First-principles data

| Crystal | Case | Method | Remark | Result |
|---|---|---|---|---|
| vacant O site near the junction of SiO₂ with the (110) surface of Si | 0.2 Å deep in the a-SiO₂ layer measured from interface 1, bonded to 2 Si | DFT-r2SCAN | one site in one model; one charge is only metastable; the same calculation in HSE06 missed its lab check | Fermi energy relative to the Si VBM at which charge states +1 and 0 are equally stable -1.75 eV |
| vacant N site near the junction of Si₃N₄ with the (001) surface of Si | 0.3 Å deep in the a-Si₃N₄ layer measured from interface 1, bonded to 3 Si | TASK | one site in one model; the carrier is trapped on other atoms nearby; the defect moves or rebonds away from this site; not converged with the cell's size; the same calculation in HSE06 missed its lab check | Fermi energy relative to the Si VBM at which charge states 0 and -1 are equally stable 0.38 eV |